| formula | symmetry | system | theory | remark | result |
|---|---|---|---|---|---|
| beta-indium monoselenide | - | conduction electrons | r2SCAN + spin-orbit coupling | - | (PF/τ)_max (900 K) 15 ×10¹⁰ W/(m K² s) |
| hexagonal Sr₄Ta₂O₉ | P6₃/m | conduction electrons | r2SCAN + spin-orbit coupling | - | (PF/τ)_max (300 K) 3.3 ×10¹⁰ W/(m K² s) |
| monoclinic Na₂P₂S₆ | P2₁/m | conduction electrons | r2SCAN + spin-orbit coupling | - | (PF/τ)_max (600 K) 14 ×10¹⁰ W/(m K² s); (PF/τ)_max (900 K) 15 ×10¹⁰ W/(m K² s) |
| tetragonal NbSiSb | P4/nmm | p-type carriers | r2SCAN + spin-orbit coupling | The undoped crystal's own electrons and holes change the coefficient by 10 μV/K or more up to 10²¹ per cm³ at 300 K, up to 10²¹ at 600 K and up to 10²¹ at 900 K, and the second set's often at heavier doping and lower temperature too. Those values, of which some even have their sign reversed, hang on the overlap, and on giving electrons and holes the same relaxation time. HSE06 gives these bands no gap | (PF/τ)_max (300 K) 0.094 ×10¹⁰ W/(m K² s); (PF/τ)_max (600 K) 0.083 ×10¹⁰ W/(m K² s) |